Computed values

| Compound | Space group | Case | Method | Remark | Defect formation enthalpy ΔH$_{f}$ [eV] |
|---|---|---|---|---|---|
| BaSrNb2O6 | P4/mmm | neutral Nb vacancy, 30-atom cell, from the pure elements | DFT-r2SCAN | doubtful: it includes the strain energy of another functional's geometry | 2.54 |